Calculated properties

At the vdW-DF-C09 level, Al$_{2}$ZnPtSr [I4mm] shows an enthalpy of formation of -0.64 eV/atom.
At the PET-OMAD-S (machine-learned potential) level, CdSb$_{2}$ [Pna2$_{1}$] shows an enthalpy of formation of 0.05 eV/atom.